At the PBEsol level, AlNiSb in F-43m shows a formation energy per atom of -0.38 eV atom⁻¹.